{"formula": "orthorhombic MgPdSr", "sg": "Pnma, No. 62", "xc": "r²SCAN", "reflectance at 450 nm [%]": 53, "reflectance at 550 nm [%]": 62, "reflectance at 633 nm [%]": 65, "reflectance at 650 nm [%]": 65}
{"formula": "tetragonal Ca5Ni3", "sg": "I4/mcm, No. 140", "xc": "r²SCAN", "reflectance at 450 nm [%]": 53, "reflectance at 550 nm [%]": 55, "reflectance at 633 nm [%]": 59, "reflectance at 650 nm [%]": 59}